RhTe (rhodium monotelluride) (P6_3/mmc), neutral N interstitial defect, rhodium-rich, 32 atoms/cell
functional: PET-MAD-S 1.6 (machine-learned potential)
formation energy: 2.63 eV

W2SeTe3 (P3m1), neutral Te vacancy (site 3 of 3), relative to the pure elements, supercell of 24 atoms
functional: LAK
remark: doubtful: it includes the strain energy of another functional's geometry
formation energy: 1.79 eV

wurtzite HgTe (P63mc), neutral Te vacancy, 36-atom cell, Hg-rich
functional: PET-OMat-S (machine-learned potential)
formation energy: 1.49 eV

Zn2CdMg2O5 (R3m), neutral Zn interstitial, relative to the pure elements, supercell of 30 atoms
functional: r²SCAN
remark: doubtful: it includes the strain energy of another functional's geometry
formation energy: 2.24 eV